First-principles data

formula	space group	method	result
Hf3Ni2Si4	C2/m	DFT-r2SCAN	Im ε_inter at ħω = 0.5 eV 59; Im ε_inter at ħω = 0.75 eV 43; Im ε_inter at ħω = 1 eV 33; Im ε_inter at ħω = 1.25 eV 26; Im ε_inter at ħω = 1.5 eV 25; Im ε_inter at ħω = 2 eV 21
Hf4NSe5	C2/m	DFT-r2SCAN	Im ε_inter at ħω = 0.5 eV 8.6; Im ε_inter at ħω = 0.75 eV 3.0; Im ε_inter at ħω = 1 eV 3.1; Im ε_inter at ħω = 1.25 eV 5.9; Im ε_inter at ħω = 1.5 eV 7.9; Im ε_inter at ħω = 2 eV 13
Hf4NbC5	I4/m	DFT-r2SCAN	Im ε_inter at ħω = 0.5 eV 15; Im ε_inter at ħω = 0.75 eV 11; Im ε_inter at ħω = 1 eV 8.4; Im ε_inter at ħω = 1.25 eV 7.9; Im ε_inter at ħω = 1.5 eV 8.4; Im ε_inter at ħω = 2 eV 13
Zr2CuAl8	P4/mmm	DFT-r2SCAN	Im ε_inter at ħω = 3 eV 21; Im ε_inter at ħω = 5 eV 11
Sc2Pt3CuSi4	P-4m2	DFT-r2SCAN	Im ε_inter at ħω = 0.5 eV 46; Im ε_inter at ħω = 0.75 eV 30; Im ε_inter at ħω = 1 eV 23; Im ε_inter at ħω = 1.25 eV 23; Im ε_inter at ħω = 1.5 eV 18; Im ε_inter at ħω = 2 eV 11
MgZr2As2	P4/mbm	DFT-r2SCAN	Im ε_inter at ħω = 3 eV 16; Im ε_inter at ħω = 5 eV 13
LiBaAgAs2	I-4m2	DFT-r2SCAN	Im ε_inter at ħω = 0.5 eV 7.4; Im ε_inter at ħω = 0.75 eV 8.0; Im ε_inter at ħω = 1 eV 8.0; Im ε_inter at ħω = 1.25 eV 7.0; Im ε_inter at ħω = 1.5 eV 7.0; Im ε_inter at ħω = 2 eV 11
Mg2Au8Al	Immm	DFT-r2SCAN	Im ε_inter at ħω = 3 eV 7.0; Im ε_inter at ħω = 5 eV 4.2
FePd5Zn4	P4/mmm	DFT-r2SCAN	Im ε_inter at ħω = 3 eV 11; Im ε_inter at ħω = 5 eV 6.8
CrGaAl	P42/mmc	DFT-r2SCAN	Im ε_inter at ħω = 0.5 eV 19; Im ε_inter at ħω = 0.75 eV 7.8; Im ε_inter at ħω = 1 eV 5.2; Im ε_inter at ħω = 1.25 eV 6.5; Im ε_inter at ħω = 1.5 eV 8.2; Im ε_inter at ħω = 2 eV 14
CaCu5-type YFe5	P6/mmm	DFT-r2SCAN	Im ε_inter at ħω = 0.5 eV 48; Im ε_inter at ħω = 0.75 eV 43; Im ε_inter at ħω = 1 eV 32; Im ε_inter at ħω = 1.25 eV 30; Im ε_inter at ħω = 1.5 eV 22; Im ε_inter at ħω = 2 eV 19
Y2IrCu	Fm-3m	DFT-r2SCAN	Im ε_inter at ħω = 3 eV 8.3; Im ε_inter at ħω = 5 eV 14
ordered LiHg0.2Cd0.8	P4/mmm	DFT-r2SCAN	Im ε_inter at ħω = 3 eV 3.4; Im ε_inter at ħω = 5 eV 1.3
Ti3Rh2Cu	Cmmm	DFT-r2SCAN	Im ε_inter at ħω = 0.5 eV 69; Im ε_inter at ħω = 0.75 eV 65; Im ε_inter at ħω = 1 eV 48; Im ε_inter at ħω = 1.25 eV 36; Im ε_inter at ħω = 1.5 eV 21; Im ε_inter at ħω = 2 eV 11
CaNiAgGe	P4/nmm	DFT-r2SCAN	Im ε_inter at ħω = 3 eV 6.1; Im ε_inter at ħω = 5 eV 4.7
Hf3Au5	P4/mmm	DFT-r2SCAN	Im ε_inter at ħω = 3 eV 14; Im ε_inter at ħω = 5 eV 11